First-principles data

According to r2SCAN meta-GGA, Mn5Si3-type pentatitanium trisilicide has a formation energy of -0.8 eV per atom. In the lab, it shows a formation enthalpy of -579 kJ/mol (hexagonal).

According to r2SCAN meta-GGA, the random-alloy phase of CuGa0.75B0.25Se2 [I-42d, tetragonal] has a formation energy of -0.5 eV per atom.

At the r²SCAN+rVV10 level, the random-alloy phase of InPSb (Sb content 88.9%) [F-43m, cubic] shows a formation energy of -0.2 eV per atom.

At the r²SCAN+U+rVV10 level, FePtBr6 [C2/c, monoclinic] shows a formation energy of -0.6 eV per atom.

At the r²SCAN+rVV10 level, SrCa2Ni [Cmcm] shows a formation energy of 0.0 eV per atom.

According to r²SCAN+rVV10, Lu(OH)2Br [P2_1/m, monoclinic] has a formation energy of -2.2 eV per atom.

At the r2SCAN meta-GGA level, the random-alloy phase of Pd0.492Al0.508 [Fm-3m, cubic] shows a formation energy of -0.7 eV per atom.

At the r2SCAN meta-GGA level, La3NiInS7 [P6_3, hexagonal] shows a formation energy of -1.8 eV per atom.

At the r2SCAN meta-GGA level, a random alloy of RhIn0.75Mn0.25 [Pm-3m] shows a formation energy of -0.5 eV per atom.

According to r²SCAN+rVV10, a random alloy of MgTe0.489Se0.511 [F-43m] has a formation energy of -1.2 eV per atom.

At the r²SCAN+rVV10 level, CeYC2Cl2 [Cm] shows a formation energy of -1.5 eV per atom.

At the r2SCAN meta-GGA level, the random-alloy phase of Ta1.5Nb1.5Sn [Pm-3n, cubic] shows a formation energy of -0.2 eV per atom.

At the r2SCAN meta-GGA level, Zr6FeTe2 [P-62m, hexagonal] shows a formation energy of -0.5 eV per atom.

At the r2SCAN meta-GGA level, the random-alloy phase of Cu2Hg0.75Mn0.25GeS4 [Pmn2_1, orthorhombic] shows a formation energy of -0.4 eV per atom.

At the r2SCAN meta-GGA level, the random-alloy phase of AgIn0.5Rh0.5O2 [R-3m, rhombohedral] shows a formation energy of -1.0 eV per atom.

At the r2SCAN meta-GGA level, the random-alloy phase of Ti3Ga0.5Ge0.5C2 [P6_3/mmc, hexagonal] shows a formation energy of -0.9 eV per atom.

At the r²SCAN+rVV10 level, ordered ZnTe0.25Se0.75 [P-43m, cubic] shows a formation energy of -0.7 eV per atom.

At the r²SCAN+rVV10 level, CuNiTe [C2/m, monoclinic] shows a formation energy of -0.1 eV per atom.

According to r2SCAN meta-GGA, a random alloy of MgTaBiO6 [P42/mnm] has a formation energy of -2.2 eV per atom.

At the r2SCAN meta-GGA level, the random-alloy phase of YNb0.1Ta0.9O4 [C2/c, monoclinic] shows a formation energy of -3.5 eV per atom.

At the r²SCAN+rVV10 level, GeF2 [Pnma] shows a formation energy of -2.2 eV per atom. Experimentally, GeF2 (P212121) has a formation enthalpy of -157.35 kcal/mol, or -2.2745 eV/atom (298 K).

At the r2SCAN meta-GGA level, the random-alloy phase of BaSrO (Ba content 63.1%) [Fm-3m, cubic] shows a formation energy of -2.8 eV per atom.

According to r2SCAN meta-GGA, the random-alloy phase of Mg0.5Y0.5S [Fm-3m, cubic] has a formation energy of -1.9 eV per atom.

According to r²SCAN+rVV10, molybdenum disulfide [P6_3/mmc, hexagonal] has a formation energy of -1.0 eV per atom. When it is measured, the formation enthalpy is -65.8 kcal/mol (298 K, crystalline, fluorine bomb calorimetry).

At the r2SCAN meta-GGA level, the random-alloy phase of SrZr0.375Sn0.625O3 [I4/mcm, tetragonal] (remark: The cell didn't keep the structure that is given, since the atoms of one kind of site moved 0.33 Å together, so its values are those of a distorted form) shows a formation energy of -2.9 eV per atom.

At the r²SCAN+rVV10 level, the random-alloy phase of PbTeSe (Se content 37.1%) [Fm-3m, cubic] shows a formation energy of -0.5 eV per atom.

At the r2SCAN meta-GGA level, hexagonal YGaO3 [P63cm] shows a formation energy of -3.0 eV per atom.

According to r2SCAN meta-GGA, the random-alloy phase of SiGe (Ge content 50%) [Fd-3m, cubic] has a formation energy of 0.0 eV per atom.

At the r2SCAN meta-GGA level, Ba8HfTi7O24 [I4mm] shows a formation energy of -3.4 eV per atom.

At the r2SCAN meta-GGA level, Al4SiC4 [P63mc] shows a formation energy of -0.2 eV per atom.

According to r²SCAN+rVV10, IrBrCl2 [C2/m, monoclinic] has a formation energy of -0.6 eV per atom.

According to r2SCAN meta-GGA, BaMo6S8 [R-3, rhombohedral] has a formation energy of -1.1 eV per atom.